DFT results

Cs2H2FCl3 in Fmm2; r²SCAN; a: 8.749 Å; b-axis length: 10.00 Å; unit cell dimension c: 10.29 Å; density: 2.899 g/cm^3; avg. NN distance rNN: 1.933 Å; shortest center-to-vertex distance in the Cs coordination polyhedron: 3.490 Å
molybdenum(VI) sulfide (MoS3) in Imma, +2% biaxial strain in the (001) plane; r²SCAN; a: 6.966 Å; b-axis length: 8.216 Å; unit cell dimension c: 5.467 Å; density: 4.079 g/cm^3; avg. NN distance rNN: 2.259 Å; shortest center-to-vertex distance in the Mo coordination polyhedron: 2.339 Å
LiPd2Cu9 in P-3m1; r²SCAN; a: 5.161 Å; unit cell dimension c: 6.334 Å; density: 8.997 g/cm^3; avg. NN distance rNN: 2.566 Å
MgZnO2 in P-6m2, at 4 GPa; r²SCAN; a: 3.443 Å; unit cell dimension c: 4.237 Å; density: 4.644 g/cm^3; avg. NN distance rNN: 1.988 Å; shortest center-to-vertex distance in the O coordination polyhedron: 1.988 Å; distance from O to its farthest first-shell neighbor: 2.119 Å
ordered In0.25Ga0.25Al0.5Sb in Amm2; r²SCAN; a: 4.437 Å; b-axis length: 8.877 Å; unit cell dimension c: 12.48 Å; density: 4.901 g/cm^3; avg. NN distance rNN: 2.686 Å
C6N6O3 in P6_3/m, at 1 GPa; r²SCAN+D3(BJ); a: 8.903 Å; unit cell dimension c: 5.275 Å; density: 1.872 g/cm^3; avg. NN distance rNN: 1.200 Å; shortest center-to-vertex distance in the O coordination polyhedron: 1.227 Å; distance from O to its farthest first-shell neighbor: 1.227 Å
In2ScYN4 in P4/mmm; r²SCAN; a: 4.684 Å; unit cell dimension c: 4.711 Å; density: 6.740 g/cm^3; avg. NN distance rNN: 2.342 Å
Pt2TiSr in Cmmm; r²SCAN; a: 4.601 Å; b-axis length: 4.599 Å; unit cell dimension c: 7.457 Å; density: 11.06 g/cm^3; avg. NN distance rNN: 2.832 Å; Ti–neighbour distance averaged over the 8 closest atoms: 2.693 Å
InGa3Sb3As in Pmm2, +0.75% uniaxial strain along [100]; r²SCAN; a: 4.360 Å; b-axis length: 8.700 Å; unit cell dimension c: 6.082 Å; density: 5.500 g/cm^3; avg. NN distance rNN: 2.603 Å; shortest center-to-vertex distance in the As coordination polyhedron: 2.500 Å
ordered ZrS0.5Se0.5Te in P3m1, at 0.5 GPa; r²SCAN+D3(BJ); a: 3.841 Å; unit cell dimension c: 12.70 Å; density: 5.614 g/cm^3; avg. NN distance rNN: 2.713 Å; shortest center-to-vertex distance in the Te coordination polyhedron: 2.901 Å; distance from Te to its farthest first-shell neighbor: 2.911 Å
K3H2F in Immm, at 4.5 GPa; r²SCAN; a: 3.696 Å; b-axis length: 5.218 Å; unit cell dimension c: 11.10 Å; density: 2.145 g/cm^3; avg. NN distance rNN: 2.595 Å; shortest center-to-vertex distance in the K coordination polyhedron: 2.581 Å
AuScTe2 in R-3m; HSE06; a: 4.290 Å; unit cell dimension c: 24.80 Å; density: 6.268 g/cm^3; avg. NN distance rNN: 2.659 Å
ordered CaCuP0.5As0.5 in P-6m2; r²SCAN; a: 4.087 Å; unit cell dimension c: 7.918 Å; density: 4.540 g/cm^3; avg. NN distance rNN: 2.593 Å
ordered BaS0.5Se0.5 in R-3m, -2.4% uniaxial strain along [0001]; HSE06; a: 4.641 Å; unit cell dimension c: 22.05 Å; density: 4.672 g/cm^3; avg. NN distance rNN: 3.232 Å; shortest center-to-vertex distance in the Ba coordination polyhedron: 3.215 Å; distance from Ba to its farthest first-shell neighbor: 3.284 Å
LuH2Br in R-3m; r²SCAN+D3(BJ); a: 3.630 Å; unit cell dimension c: 30.48 Å; density: 7.360 g/cm^3; avg. NN distance rNN: 2.292 Å
Ru5CoTa2 in I4/mmm; r²SCAN; a: 5.428 Å; unit cell dimension c: 7.656 Å; density: 13.63 g/cm^3; avg. NN distance rNN: 2.710 Å; shortest center-to-vertex distance in the Ru coordination polyhedron: 2.710 Å; distance from Ru to its farthest first-shell neighbor: 2.714 Å